compound	space group	case	theory	remark	result
Zn<sub>2</sub>As<sub>2</sub>O<sub>7</sub> (zinc pyroarsenate)	C2/c	-	r²SCAN	-	electronic contribution to the dielectric constant from r2SCAN 3.37
ZnHfN<sub>2</sub>	P3m1	-	a calculation of effective masses (r2SCAN on HSE06's structure, without spin-orbit coupling)	-	abs(E<sub>c</sub>↑ − E<sub>c</sub>↓) 0.00 eV; vertical energy gap from the conduction band edge to the next band up 1.97 eV; smallest energy separation to the next band among states near the valence band maximum 0.00 eV; m<sub>h</sub>* along the lightest direction 0.44 m_e; highest hole effective mass in any crystal direction 1.65 m_e; abs(E<sub>v</sub>↑ − E<sub>v</sub>↓) 0.00 eV
Co<sub>4</sub>GaGe<sub>3</sub>	R3	-	r²SCAN	-	largest atomic magnetic moment 0.89 μB; J<sub>s</sub> 0.36 T; abs(P(E<sub>F</sub>)) 100 %; energy of the lowest non-ferromagnetic order relative to the ferromagnetic state 16 meV per magnetic atom
Nb10O23	P-1	-	r²SCAN	-	formation energy -2.8 eV per atom
Rb<sub>6</sub>Pb<sub>6</sub>Ti<sub>4</sub>Si<sub>2</sub>O<sub>21</sub>	P-31m	-	r²SCAN	-	B<sub>0</sub> 40 GPa
Na<sub>2</sub>TlVO<sub>4</sub>	I-42m	-	HSE	-	calculated bandgap 4.4 eV
Fe<sub>2</sub>Co<sub>3</sub>NiCuTe	R-3m	-	r²SCAN	the magnetic order is undecided	largest atomic magnetic moment 3.08 μB; J<sub>s</sub> 1.20 T; abs(P(E<sub>F</sub>)) 48 %; energy of the lowest non-ferromagnetic order relative to the ferromagnetic state 0.0 meV per magnetic atom
Li<sub>4</sub>MgZn<sub>11</sub>In<sub>20</sub>Te<sub>8</sub>Se<sub>36</sub>	C2	neutral tellurium monovacancy, under tellurium-rich conditions	r2SCAN+rVV10	-	E<sub>f</sub> 2.8 eV